DFT results

At the r2SCAN level, a substitutional Be impurity at the Bi site in alpha-bismuth ferrite (1 in 8) shows a lattice constant a of 5.528 Å, a lattice constant c of 13.95 Å, a mean distance from the doped site to its 6 nearest neighbours of 2.178 Å and a change in volume per atom of -1.181 %. At the r2SCAN level, a substitutional Hg impurity at the Al site (site 2 of 5) in trigonal NbWAl10 in P312 (1 in 40) shows a lattice constant a of 4.949 Å, a lattice constant c of 8.870 Å, a mean distance from the doped site to its 12 nearest neighbours of 2.871 Å and a change in volume per atom of 1.193 %. According to r2SCAN, FeCo7Pt8 in C2/m has a lattice constant a of 8.370 Å, a lattice constant b of 3.806 Å and a lattice constant c of 13.58 Å. At the r2SCAN level, Ga substituting for Si in Y2Fe2CSi2 in C2/m (1 in 8) shows a lattice constant a of 10.56 Å, a lattice constant b of 3.934 Å, a lattice constant c of 6.743 Å, a mean distance from the doped site to its 3 nearest neighbours of 2.366 Å and a change in volume per atom of 0.850 %. At the r2SCAN level, delta-vanadium nitride shows a lattice constant a of 4.106 Å, a density of 6.233 g/cm³, a mean distance to the nearest neighbour of 2.053 Å and a mean distance from V to its 6 nearest neighbours of 2.053 Å. In experiments on it, a = 4.126 Å (cubic face-centred (γ), X-ray diffraction) and the density is 6.13 g/cm³ (298 K). According to r2SCAN, a substitutional Y impurity at the Ru site in trigonal SrRu2O6 in P-31m (16.7% Y) has a lattice constant a of 5.312 Å, a lattice constant c of 5.225 Å, a mean distance from the doped site to its 6 nearest neighbours of 2.225 Å and a change in volume per atom of 4.003 %. At the HSE06 level, CaAl2Si2-type BaMg2As2 in P-3m1 shows a lattice constant a of 4.486 Å, a lattice constant c of 7.739 Å, a density of 4.134 g/cm³, a mean distance to the nearest neighbour of 2.833 Å and a shortest distance between two atoms of 2.706 Å. At the r2SCAN level, karelianite (vanadium sesquioxide) shows a lattice constant a of 4.973 Å and a lattice constant c of 14.01 Å. In experiments on it, a = 4.95, c = 14 Å (corundum). According to PBEsol, Mg substituting for Ga (site 1 of 2) in In3GaO6 in R-3 (1 in 4) has a lattice constant a of 8.958 Å, a lattice constant c of 10.63 Å, a mean distance from the doped site to its 6 nearest neighbours of 2.052 Å and a change in volume per atom of 0.542 %. At the r2SCAN level, a substitutional C impurity at the N site in hexagonal Zr5Ge3N in P63/mcm (1 in 4) shows a lattice constant a of 8.002 Å, a lattice constant c of 5.683 Å, a mean distance from the doped site to its 6 nearest neighbours of 2.337 Å and a change in volume per atom of 0.566 %. According to PBEsol, a substitutional Hf impurity at the Zr site in rhombohedral Mg2ZrNi9 in R-3m (1 in 4) has a lattice constant a of 4.707 Å, a lattice constant c of 23.36 Å, a mean distance from the doped site to its 20 nearest neighbours of 2.981 Å and a change in volume per atom of -0.099 %. At the r2SCAN level, a substitutional Pb impurity at the Nb site in rock-salt niobium carbide in Fm-3m (1 in 16) shows a lattice constant a of 4.522 Å, a mean distance from the doped site to its 6 nearest neighbours of 2.355 Å and a change in volume per atom of 2.741 %.